Crystal	Symmetry	Theory	Calculated band gap [eV]
LiAu<sub>2</sub>RhO<sub>4</sub>	No. 10	r²SCAN	0.00